* BaBiF5 (C2/c): r²SCAN+rVV10 magnetic moment 0.00 μB/atom
* CaTcO3 (Pnma): DFT-r2SCAN density 5.33 g/cm³, energy above competing phases -56 meV/atom, cohesive energy 5.81 eV/atom
* C5 Ni3 Y4 (C2/m): DFT-r2SCAN formation energy -0.42 eV/atom
* Br8 Co1 Na6 (Fm-3m): DFT-r2SCAN volume 27.2 Å³/atom
* Y4Al4O11 (P1), (11-2) surface: DFT-r2SCAN surface energy 1.53 J/m2
* As1 Br1 Te1 (C2/m), (60-1) surface plane: r²SCAN+rVV10 surface energy 0.29 J/m2
* Hf7 O16 Ti1 (P1), (01-1) surface plane: DFT-r2SCAN (remark: may be polar) surface energy 1.46 J/m2
* PbGa2Br4 (Cmmm): DFT-HSE06 calculated least direct gap 1.89 eV
* CuAl2-type Ta2Ni, (112) surface plane, no spin: DFT-r2SCAN work function 4.30 eV
* K1 Na1 O7 S2 (P-1): r²SCAN+rVV10 density 2.69 g/cm³, energy above competing phases -5 meV/atom, cohesive energy 4.39 eV/atom
* AgCu2PS4 (Pmn21): DFT-r2SCAN formation energy -0.34 eV/atom
* AgInI4 (I-4): r²SCAN+rVV10 formation energy -0.50 eV/atom